r²SCAN gives monoclinic Pd6MnNiS8 [P2/m] ([100] axis strained uniaxially by +1%) a density of states N(E) averaged over approximately E_F ± 0.4 eV of 0.255 states/eV per atom, a degree of spin polarisation around E_F of 2.58 %, a largest on-site spin moment of 3.980 μB, an E(ε) − E(0) of 0.489 meV per atom and a longitudinal stress in uniaxial tension (+) or compression (−) of 0.959 GPa.
PBEsol predicts that orthorhombic HfRuGe [Pnma] ((100)-plane biaxial strain: -0.5%) has a density of states N(E) averaged over approximately E_F ± 0.4 eV of 0.468 states/eV per atom, an E(ε) − E(0) of 1.033 meV per atom and a mean in-plane stress σ_∥ (positive = tensile) of -1.871 GPa.
LAK gives NbC [Immm] (on the lattice of NbB) a density of states N(E) averaged over approximately E_F ± 0.4 eV of 0.382 states/eV per atom.
vdW-DF2 predicts that Hf2ZrNbS8 [P3m1] (-1.6% uniaxial strain along [1-100]) has a density of states N(E) averaged over approximately E_F ± 0.4 eV of 0.233 states/eV per atom.
GAM gives monoclinic Ti6AlGa2N3 [C2/m] (constrained to the Zr6AlGa2N3 lattice) a density of states N(E) averaged over approximately E_F ± 0.4 eV of 0.694 states/eV per atom.
PBEsol predicts that cubic LaFe3O4 [Pm-3n] has a density of states N(E) averaged over approximately E_F ± 0.4 eV of 0.856 states/eV per atom, a degree of spin polarisation around E_F of -49.16 % and a largest on-site spin moment of 2.238 μB.
MS1 predicts that cubic TiNb15 [Pm-3m] ((110)-plane biaxial strain: +0.8%) has a density of states N(E) averaged over approximately E_F ± 0.4 eV of 1.445 states/eV per atom.
LDA predicts that tetragonal TiSnPt10P2 [I4/mmm] has a density of states N(E) averaged over approximately E_F ± 0.4 eV of 0.547 states/eV per atom.